Calculated properties

r²SCAN predicts that LaIrAl (space group P-62m, #189) has a DOS within ~0.4 eV of E_F of 0.664 states/eV per atom.
GGA-PBEsol predicts that Pt substituting for Fe (14-fold site) in VFe4Al3 (space group P4/mmm) (1 in 16) has a DOS within ~0.4 eV of E_F of 0.788 states/eV per atom, a spin polarisation in the vicinity of the Fermi level of -37.77 % and a maximum site-projected spin moment of 0.718 μB.
LDA gives Sn substituting for Al in RhGa4Al (space group I4/mcm) (1 in 4) a DOS within ~0.4 eV of E_F of 0.357 states/eV per atom.
r²SCAN gives Ta2VSi2 (space group P4/mbm, #127) a DOS within ~0.4 eV of E_F of 0.573 states/eV per atom.
r²SCAN+rVV10 predicts that Ca2Au4Zn3Ga (space group C222, #21) has a DOS within ~0.4 eV of E_F of 0.399 states/eV per atom.
r²SCAN predicts that tetrataenite (FeNi) has a DOS within ~0.4 eV of E_F of 0.621 states/eV per atom, a spin polarisation in the vicinity of the Fermi level of -58.85 %, a G_VRH of 80.84 GPa, a Young's modulus (Voigt–Reuss–Hill average) of 212.9 GPa, a maximum site-projected spin moment of 2.923 μB and a ν_H of 0.317. Experiment gives Fe0.5Ni0.5 (alloy, Fm-3m) an ordered moment of 2.54 μB (single crystal, for Fe, 300 K, disordered, neutron scattering).
HSE03 predicts that Pd13Sn2 (space group P-1, #2) has a DOS within ~0.4 eV of E_F of 0.718 states/eV per atom.
GGA-PBEsol predicts that Ti4NbNi3Ge4 (space group Pm) has a DOS within ~0.4 eV of E_F of 0.703 states/eV per atom.
GGA-PBEsol predicts that a mercury dopant on a gold site (site 1 of 2) in Mg4Pd5Au4 (space group C2/m, #12) (12.5% Hg) has a DOS within ~0.4 eV of E_F of 0.348 states/eV per atom.
GGA-PBEsol gives a neutral missing nickel atom (site 1 of 4) in Mg3HfNi8 (space group Cm, #8) (36-atom cell) a DOS within ~0.4 eV of E_F of 0.880 states/eV per atom.
GGA-PBEsol predicts that a neutral missing magnesium atom (next to 4 Mg and 12 Zn) in CaMg3Zn8 (space group Cm, #8) (36-atom cell) has a DOS within ~0.4 eV of E_F of 0.316 states/eV per atom.
optB88-vdW predicts that NbWSe4 (space group Pmma, #51) has a DOS within ~0.4 eV of E_F of 0.539 states/eV per atom.
HSE12s gives a nitrogen dopant on a selenium site (site 1 of 2) in 4Hb-tantalum diselenide (1 in 24) a DOS within ~0.4 eV of E_F of 0.471 states/eV per atom.
r²SCAN predicts that a neutral vanadium-on-iron antisite in VCrFeSi (space group F-43m, #216) (32-atom cell) (remark: doubtful) has a DOS within ~0.4 eV of E_F of 0.591 states/eV per atom, a spin polarisation in the vicinity of the Fermi level of -74.27 %, a net spin magnetic moment per cell of 10.95 μB and a maximum site-projected spin moment of 1.734 μB.
r²SCAN predicts that MnFe11Pt2Pd2 (space group Amm2) has a DOS within ~0.4 eV of E_F of 0.736 states/eV per atom, a spin polarisation in the vicinity of the Fermi level of -64.53 % and a maximum site-projected spin moment of 3.722 μB.
GGA-PBEsol predicts that Li2CuRhO4 (space group P2/m) has a DOS within ~0.4 eV of E_F of 0.465 states/eV per atom, a spin polarisation in the vicinity of the Fermi level of -2.34 % and a maximum site-projected spin moment of 0.327 μB.